DFT results

At the r²SCAN level, a Ga atom (bonded to 4 O; 2.93 Å from the defect) at interstitial H (charge -1; as a hydroxyl; nearest metals Zn at 2.4 Å, Ga at 2.4 Å, In at 2.7 Å, Zn at 2.8 Å and Zn at 2.8 Å) in amorphous oxide with a metal composition of In:Ga:Zn = 1:3:2 (remark: such values missed their lab check; a learned potential made the glass; metals trap two of the electrons, and in HSE06 such forms are almost never as stable as charge +1; the sign means little, as η is near 1) shows a gallium-71 quadrupolar coupling C_Q of -15.4 MHz and a η_Q of 0.97.

At the LDA level, a bilayer of BiTeBr (Te-Bi-Br from the bottom) midway between AbC AbC and AbC BcA stacking (registry given bottom first, anions in caps) (remark: not checked against measurements) shows an E − E(AbC AbC) of 28.99 meV per unit cell, a d_int (distance between the layers' facing atomic planes) of 3.073 Å and a potential step (top vacuum minus bottom vacuum) of -1346.0 mV.

At the optB88-vdW//rev-vdW-DF2 level, Ru(acac)2(CO)2* → Ru(acac)(CO)2* + acac* on Ru(10-15) with 5.9 CO nm⁻² preadsorbed (1.69 nm² cell, acac: acetylacetonate) (remark: the same calculation in rev-vdW-DF2 missed its lab check on clean surfaces' barriers; DFT didn't follow the whole path) shows an energy barrier for the surface reaction from the adsorbed initial state of 1.17 eV.

According to ωB97M-V/SMD//B3LYP-D4, IM3 in the hydrolysis of the Si-N bond of Si(NHSiH3)F2-NHSiH3 (Si₃N₄ cluster model) by water with NH3 as helper, in aqueous solution (3 further explicit waters, etchant at 1 mol/L, associative path; at this point: adduct) has a Si-N WBO (bond to leaving group) of 0.34, an IAO-derived charge of the silicon center of 1.86 e, an IAO charge q(N) of the leaving atom of -0.94 e and a Wiberg bond order of the new Si–O bond of 0.86.

According to DD-PBE0 on HSE06 geometries, an indium-for-hafnium substitution neighboring a lanthanum-for-hafnium substitution (InHf–LaHf) in monoclinic hafnium(IV) oxide (charge -1, spin 1/2, about C1 symmetry, nucleus: Hf with 7 O at 2.05 to 2.21 Å, 2.18 Å from the atom with the most spin) (remark: this charge is never the stable one) has a Voronoi spin population of the atom of -0.006 electrons.

According to HSE06-D3(BJ)//r²SCAN+rVV10, the etch reaction CuCl2(s) + 2 PF3(g) → CuCl2(PF3)2(g) of bulk CuCl2 (space group C2/m) (remark: only r2SCAN+rVV10 has a lab check's verdict) has a ΔE_overall per atom removed of 0.97 eV.

At the rev-vdW-DF2 level, the band of the antisymmetric Si-N stretch of N bonded to Hf and two Si (one mode per cell) at the reacting site before the step N-HfCl2(NH2)* + NH3 → N-HfCl(NH2)2* + HCl (earlier: HfCl4 binds at N-H and loses Cl as HCl, then NH3 replaces the grafted group's Cl with NH2, releasing HCl) on β-phase Si3N4 (0001) surface with areal densities of 6.0 NH2/nm² and 6.0 NH/nm² (computational cell 1.5 nm² in area) (remark: such values missed their lab check in r2SCAN+rVV10) shows a vibrational frequency in the harmonic approximation of 1034 1/cm.

At the r²SCAN+rVV10 on rev-vdW-DF2 geometries level, an ordered monolayer of the amine C8H19N (R-NH2 → RNH2*, R = octyl) on bare Ta(110) (remark: this kind of calculation missed its lab check) shows a grafting density giving the lowest per-molecule energy (of 3.72, 4.35 and 5.21) of 3.72 molecules/nm².

According to r²SCAN-D4//ωB97X-D3(BJ), the gas-phase dissociative ionization e⁻ + SbMe2Ph → SbMe2⁺ + Ph + 2 e⁻ (remark: not checked against measurements) has a 0 K thermochemical limit for the reaction of 10.31 eV.

According to r²SCAN ΔSCF on r²SCAN+rVV10 geometries, a surface Zn atom (bonded to 2 O and 2 F, and to Cl of the adsorbate; 2.6 Å below the adsorbate-free surface's top heavy atom) beside reacted TiCl4 (split into Cl3Ti (on F, O and Zn) and Cl (on Zn)) on fluorinated wurtzite ZnO(10-10) (F coverage 11.9 nm⁻²) (adsorbed at an areal density of 0.75/nm²) (remark: its lab check passed, but had no case like this; the surface is metastable, as it has a lower form; other products may be lower) has a ΔBE(Zn 2p3/2) vs. the substrate peak of 0.83 eV, a Zn 2p3/2 BE shift from the substrate line (initial-state part only) of 0.52 eV and a Zn 2p3/2 XPS shift due to final-state effects, measured from the substrate's own peak of 0.31 eV.

According to LAK on r²SCAN geometries, an O atom (neighbours Zn at 2.01 Å (which has 4 O), In at 2.13 Å (5 O), In at 2.16 Å (5 O), In at 2.23 Å (5 O); 2.6 Å from the defect) at an O vacancy holding two H (charge 0; as two H on metals; the missing O was bonded to 3 In and 1 Zn; nearest metals In at 2.0 Å, In at 2.1 Å, Zn at 2.5 Å, In at 2.6 Å and Zn at 3.2 Å) in amorphous oxide with a metal composition of In:Ga:Zn = 2:1:3 (remark: such values missed their lab check; a learned potential made the glass) has a nuclear quadrupole coupling constant C_Q of ¹⁷O of -3.25 MHz and a η_Q of 0.32.

According to PBEsol ΔSCF on r²SCAN geometries, Cd on Ga's site next to a vacancy of P in zinc-blende GaP (space group F-43m) (charge +2, atom: Cd with 3 P at 2.45 Å, part of the defect) (remark: such values missed their lab check, which had only other elements; one k-point can split like atoms by about 0.3 eV) has a ΔE_B(Cd 3d) relative to Cd_Ga (q = -1) of 1.36 eV.

At the HISS level, a rhenium-for-titanium substitution (ReTi) in antiferrodistortive strontium titanium trioxide (N↑ − N↓ equivalent to 1 μB at q = +2 and 2 μB at q = +1) (remark: depends on the cell's size; may include a distortion of the host itself; such values missed their lab check) shows an E_em^vert (e⁻ capture, initial q = +2) of 0.40 eV, a Franck-Condon photoionization energy for electron release from charge +1 of 2.52 eV, a vertical transition energy for radiative hole capture, initial charge state +1 of 1.54 eV and a vertical photoionization energy for hole emission from charge state +2 of 3.65 eV.

At the ωB97M-V//r²SCAN+rVV10 level, the ligand transfer F* + SiBr4 → Br* + SiFBr3, which hands Br to a top Al atom (originally bonded to 6 F) on 6-coordinate surface site on α-AlF3(01-12) (periodic surface cell, 1.92 nm² in area) (remark: not checked against measurements) shows a ΔE_min of the bound states found relative to the separated reactants of -1.41 eV and a ΔE_reaction, most strongly bound state found to noninteracting products of 1.20 eV.

At the one-shot HSE06 on r²SCAN+rVV10 orbitals and geometries level, a freestanding (001)-oriented antipolar Pbca Hf0.5Zr0.5O2 thin film with a thickness of 6 cation layers (indexed on a 10.0 × 5.2 × 5.1 Å cell, Hf and Zr in alternate planes, bare, doped with 1 Ge for Hf per 53 Å² cell, dopants in the outermost cation layer) (remark: the same calculation in r2SCAN+rVV10 missed its lab check) shows a ΔE_seg(Ge) relative to the middle of the film, < 0 if favorable of -1.526 eV per Ge.

At the HSE06 ΔSCF level, a Hf atom (bonded to 6 O at 2.00 to 2.18 Å; 2.3 Å from the defect's centre; 1.1 Å into the monoclinic HfO2 from the interface) at an O vacancy (charge +2; 0.6 Å into the amorphous SiO2 from the interface) in a stack of monoclinic HfO2(001) on amorphous SiO2 (remark: atoms' shifts narrowly missed their lab check; one small model of the interface; atoms move off their sites; the frozen core made Hf's shifts 21% too large in test molecules) shows a defect-induced shift in the Hf 4f binding energy of the same atom of 0.79 eV.

At the PW6B95-D3(BJ)//ωB97X-D3(BJ) level, the ligand redistribution ReF6(g) + TiCl4(g) → ReClF5(g) + TiCl3F(g) (remark: not checked against measurements; strong spin-orbit coupling is left out) shows an enthalpy of TS 2 of 2 at 298 K relative to the separated reactants, doublet surface of 43.6 kJ/mol.

According to HSE06 on r²SCAN+rVV10 geometries, Sc/P co-doped orthorhombic Pbcn HfO2 with 6.25% Sc and 6.25% P on the cation sites (fully relaxed, single Hf28Sc2P2O64 SQS) (remark: not checked against measurements) has a theoretical band gap (counting any defect levels) of 5.79 eV.

According to HSE06, an N-site dangling bond with two Si back-bonds occupied by O instead of N, near the Si3N4/Si(001) interface (a-Si3N4 side of interface 1, d = 0.4 Å) (remark: one site in one model) has a spin-only total magnetic moment of the supercell, charge state 0 of 0.00 μB, a nearest-neighbor distance of the O atom, to Si, charge state 0 of 1.611 Å and a partial charge of the oxygen atom from intrinsic atomic orbitals, charge state 0 of -0.92 e.

At the HSE06 level, a tin-for-zinc substitution (SnZn) in MgZnSe2 (space group P-4m2) (ordered phase of the alloy) shows a zero-phonon line for electron capture in charge state +2 of 1.61 eV, a Franck-Condon shift d_FC for capture of an electron by a center of charge +2 of 0.57 eV, a mean energy of the phonons coupled to electron capture by a center of charge +2 of 26 meV, a lower limit on the Huang–Rhys factor for electron capture by a center of charge +2 of 22.0, a classical electron capture barrier for charge state +2 of 0.47 eV and a luminescence band maximum for radiative capture of an electron by the defect with charge +2 of 1.04 eV.

According to TASK on r²SCAN geometries, GaAlAs2:Te (P-4m2, [Te] = 3.4×10²⁰ cm⁻³, 1.56% of As sites) (ordered-alloy model without spin-orbit coupling, periodic arrangement of neutral dopant atoms, undoped bulk r2SCAN cell dimensions) (remark: the same calculation in HSE06 missed its lab check) has a theoretical shift in band-gap energy when the undoped host is given as many electrons, balanced by a uniform positive background charge of -0.008 eV.

At the r²SCAN level, S on O's site next to Sn on Si's site in alpha-quartz SiO2 (space group P3221) (net spin 0 μB at charge +2 and 1 μB at charge +1, in a metastable form at charge +2) (remark: it has rearranged away from the named sites; one charge is never the lowest (negative U); one charge would lose its carrier to a band; such energies were too low in their lab check) shows an E_em^vert (e⁻ capture, initial q = +2) of 3.79 eV and a vertical photoionization energy for hole emission from charge state +2 of 2.81 eV.

According to r²SCAN, an In atom (bonded to 5 O at 2.08 to 2.28 Å) in amorphous oxide of In and Zn in the atomic ratio 1:1 (quenched structure 5, no defects) (remark: such values missed their lab check, which had only other elements; a learned potential made the glass) has a ¹¹⁵In C_Q of 248 MHz and a η_Q of 0.36.

According to r²SCAN, an O atom (bonded to 3 In and 1 Ga; 3.16 Å from the defect) at an O vacancy holding two H (charge 0; as two H on metals; the missing O was bonded to 3 In; nearest metals In at 1.9 Å, In at 2.1 Å, In at 2.3 Å, In at 3.1 Å and Ga at 3.4 Å) in amorphous oxide with a metal composition of In:Ga:Zn = 2:1:1 (remark: such values missed their lab check; a learned potential made the glass) has a nuclear quadrupole coupling constant C_Q of ¹⁷O of -2.34 MHz and a η_Q of 0.74.

According to RPBE//rev-vdW-DF2, the elementary step CHC(C)NH2* → CHC(C)NH* + H* at the Co/Si-terminated (110) surface of CoSi2 has an energy barrier for the surface reaction from the adsorbed initial state of 1.12 eV.

At the r²SCAN level, Au at the Σ11 (332) symmetric tilt grain boundary about [1-10] in bcc Mo (Mo substitutional site, 3.8 Å off the boundary plane, 1 solute/0.93 nm²) (remark: this method missed its lab check) shows an energy of the segregated solute minus that of the solute on a substitutional site in bulk Mo of -0.45 eV.

According to HSE06//r²SCAN+rVV10, the removal of one surface atom as GeO(g) on 2×1 dimer-reconstructed (100) face of Si0.5Ge0.5, with one H bonded to each dimer atom, once it has adsorbed 13.1 × 10¹⁴ O cm⁻² (periodic surface cell, 1.23 nm² in area) (remark: not checked against measurements; a rebuilt layer, which a real surface needn't reach; an upper bound; one random arrangement of the alloy) has an energy required for removal at the least strongly held site found, any ligands being taken from the surface of 3.47 eV.

At the HSE06 level, a magnesium-for-silicon substitution neighboring an oxygen-for-carbon substitution (MgSi–OC) in 4H-carborundum (lowest formation energy configuration for each q) (remark: not checked against measurements) shows a change in defect formation energy at -1.5% volumetric strain under hydrostatic deformation, charge state 0 of 91 meV, a change in defect formation energy at +1.5% volumetric strain under hydrostatic deformation, charge state 0 of -93 meV, a change in defect formation energy at -2% biaxial strain in the (001) plane for charge state 0 of 244 meV, a change in defect formation energy at +2% biaxial strain in the (001) plane for charge state 0 of -294 meV, a formation enthalpy change of the defect in charge state 0 with uniaxial loading along [100] to -1% strain, preferred orientation of 41 meV and a formation enthalpy change of the defect in charge state 0 with uniaxial loading along [100] to +1% strain, preferred orientation of -60 meV.

According to HSE06-D3(BJ)//r²SCAN+rVV10, the reaction Hf* + 4 F* + 3 NH3(g) → Hf vacancy + HfF(NH2)3(g) + 3 HF(g) at a top Hf atom (originally bonded to 6 F; already out on the surface, 6.3 Å from its lattice site) on fluorinated monoclinic HfO2(-111), with 18.3 F per nm² (in a rebuilt form of the surface, 1.31 nm² cell) (remark: r2SCAN+rVV10 missed its lab check on which materials etch; the surface has many rebuilt forms, and lower ones may exist; the surface is metastable, as it has a lower form) has a ΔE_overall per atom removed of 5.91 eV.

At the r²SCAN+rVV10 + harmonic transition-state theory on rescaled r²SCAN geometries and vibrations level, interstitial sulfur diffusion in titanium disilicide (space group Cmcm) (S kicks out Si and occupies its site during migration, slowest axis ∥ [010]) (remark: not checked against measurements; an unconverged hop may be higher; most of the impurity would be trapped at vacancies, so a measured diffusivity would be lower) shows a log₁₀[D(100 °C)/(m² s⁻¹)] of -24.1, a log₁₀[D(400 °C)/(m² s⁻¹)] of -16.2, a log₁₀[D(800 °C)/(m² s⁻¹)] of -12.7, an activation energy for diffusion from the Arrhenius slope at 400 °C of 1.29 eV and a log10 of the diffusion pre-exponential factor D_0 (m²/s) at 400 °C of -6.6.

According to DD-r²SCAN, Si on Ge's site next to interstitial H in diamond-cubic Ge (space group Fd-3m) (net spin 0 μB at charge +1 and 1 μB at charge 0) (remark: one charge is never the lowest (negative U); from an extrapolated curve; such values missed their lab check) has a reorganization energy in charge state 0, from the optimized geometry of charge state +1 of 0.03 eV and a dimensionless Huang–Rhys coupling constant S for the defect relaxing in charge state 0 from its charge +1 geometry of 1.8.

At the PBE0-D3(BJ)//ωB97X-D3(BJ) level, the gas-phase dissociative electron attachment e⁻ + Zr(OMe)4(SMe2) → Zr(OMe)4⁻ + Me2S (remark: not checked against measurements) shows a 0 K thermochemical limit for the reaction of 0.88 eV.